| Compound | System | Functional | Remark | Result |
|---|---|---|---|---|
| the reaction Si2H6* → SiH3SiH2* + H* on Si-terminated CoSi2(111) precovered with 3.6 CO per nm² | 1.12 nm² cell | optB88-vdW//rev-vdW-DF2 | the same calculation in rev-vdW-DF2 missed its lab check on clean surfaces' barriers; the clean surface's value is doubtful; it binds differently on the clean surface | transition-state destabilization relative to the clean surface, both energies referenced to the gas (positive = less stable) 0.56 eV |
| wurtzite AlN with Lu on 50% of the cation sites | stress-free, one quasi-random Al24Lu24N48 cell | r2SCAN+rVV10 | this method missed its lab check | high-frequency dielectric constant perpendicular to the c axis 5.31; ε∞ (E ∥ c) 5.57 |
| amorphous InGaZnO_x (In/Ga/Zn molar ratio 1/1/4) | Zn atom (with a share of the trapped electrons; neighbours O at 1.96, 1.99 and 2.04 Å; nearest metal Zn at 2.48 Å; 2.11 Å from the defect) at an O vacancy holding one H (charge -1; as H on metal; the missing O was bonded to 1 In, 1 Ga and 2 Zn; nearest metals Zn at 1.6 Å, In at 1.6 Å, Zn at 2.1 Å, Zn at 2.4 Å and Ga at 2.9 Å) | LAK ΔSCF on r2SCAN geometries | not checked against measurements; a learned potential made the glass; it may ionize in a larger cell; metals trap two of the electrons, and in HSE06 such forms are almost never as stable as charge +1; without the cell's charged background, about 0.2 eV higher per unit of positive charge | Zn 2p core-level binding energy shift relative to the Zn average in the defect-free film -0.04 eV |
| a-InGaZnO<sub>4</sub> | O atom (bonded to 2 In, 1 Ga and 1 Zn; 3.78 Å from the defect) at interstitial H (charge -1; as H on metal; nearest metals Zn at 1.8 Å, Ga at 1.8 Å, In at 2.1 Å, In at 2.7 Å and Zn at 3.1 Å) | HSE06 on r2SCAN geometries | such values missed their lab check; a learned potential made the glass; usually not the lowest form at this charge | ¹⁷O QCC (C_Q) -1.67 MHz |
| reaction Me-amd* → CH3CNCH3* + CH3N* on Al/Sc-terminated Al3Sc(111) | Me-amd: N,N'-dimethylacetamidinate | optB88-vdW//rev-vdW-DF2 | the same calculation in rev-vdW-DF2 missed its lab check | activation energy (E<sub>a</sub>) relative to the adsorbed reactant state 0.33 eV |
| fluorinated HfO<sub>2</sub>(001) (monoclinic), 7.6 bridging F nm⁻², after adsorption of 3.8 HF nm⁻² | 1.05 nm² slab cell | r2SCAN+rVV10 | from a provisional projection; the starting surface has a lower form | mean H-O ICOHP for added H bonded to 1 O -9.22 eV; mean H-O bond order (ICOBI) for added H bonded to 1 O 0.75 |
| sp²-bonded amorphous BN with a single K interstitial | charge +1, Fermi level at the gap centre, ⟨lowest-energy site⟩ averaged over the simulation cells | DD-PBE0 on r2SCAN geometries | not checked against measurements; the glass is a bond-switching model; the guest binds to a flaw of the glass in some cells; the glass settled further in some cells | solution energy relative to a free K atom -2.85 eV |
| non-crystalline In-Ga oxide of metal composition In:Ga = 1:1 | O atom (bonded to 1 In and 3 Ga; 3.93 Å from the defect) at interstitial H (charge -1; as a hydroxyl; nearest metals Ga at 2.5 Å, In at 2.6 Å, Ga at 2.8 Å, In at 3.2 Å and In at 3.3 Å) | HSE06 on r2SCAN geometries | such values missed their lab check; a learned potential made the glass; metals trap two of the electrons, and in HSE06 such forms are almost never as stable as charge +1 | ¹⁷O QCC (C_Q) -3.35 MHz |
| amorphous InGaZnO_x (In/Ga/Zn molar ratio 5/1/3) | In atom (bonded to 5 O at 2.06 to 2.53 Å), melt-quench model no. 2, without defects | DFT-r2SCAN | such values missed their lab check, which had only other elements; a learned potential made the glass | ¹¹⁵In nuclear quadrupole coupling constant (C_Q) 279 MHz; EFG tensor asymmetry 0.44 |
| amorphous InGaZnO_x (In/Ga/Zn molar ratio 4/1/1) | O atom (bonded to 2 In and 1 Zn at 1.94 to 2.07 Å), melt-quench model no. 1, without defects | LAK on r2SCAN geometries | such values missed their lab check; a learned potential made the glass | ¹⁷O QCC (C_Q) 1.61 MHz |
| amorphous InGaZnO_x (In/Ga/Zn molar ratio 10/1/1) | In atom (bonded to 5 O; 3.13 Å from the defect) at an O vacancy (charge 0; the missing O was bonded to 2 In and 1 Ga; nearest metals Ga at 1.8 Å, In at 2.1 Å, In at 2.6 Å, In at 3.1 Å and In at 3.2 Å) | DFT-r2SCAN | not checked against measurements; a learned potential made the glass; it may ionize in a larger cell; with the core hole its sign may differ | In 1s binding energy shift without final-state effects, relative to the In average in the defect-free film -0.20 eV; In 1s binding energy shift in the initial-state approximation, relative to the same atom without the defect 0.07 eV |
| SiI adsorbed on Si-terminated TiSi(210) (axes b < c < a) | - | rev-vdW-DF2 | - | net adsorbate charge (Bader partitioning of the electron density) -0.57 e; adsorption-induced work function change at a coverage of one adsorbate per 0.97 nm² 0.18 eV; ω<sub>max</sub> of the adsorbate (harmonic) 273 cm^-1 |